DFT results

We ran SevenNet-l3i5 (machine-learned potential) on Li substituting for Cu (Li_Cu) in CuGeSr (P4/nmm) (1 out of 8) and found that its substitution energy E_sub is -0.25 eV.
When Ga substituting for Pt (Ga_Pt) in CoO6PtSr3 (R-3c) (1 out of 4) is calculated with hybrid DFT (HSE06) (remark: doubtful: it includes the strain energy of another functional's geometry), the substitution energy E_sub is -1.85 eV.